Crystal & System & Functional & Remark & Substitutional energy of Hf at the Si site (μ_Hf and μ_Si from the pure solids) [eV] & Segregation energy relative to the equivalent site 4.9 Å below the surface (negative if this site is favored) [eV] \\
\hline
Hf in place of one Si atom 0.3 Å below the Ni/Si-terminated NiSi(111) surface & axes b < a < c & RPBE on rescaled rev-vdW-DF2 geometries & the same calculation in rev-vdW-DF2 missed its lab check on pure metals & -0.25 & -0.74 \\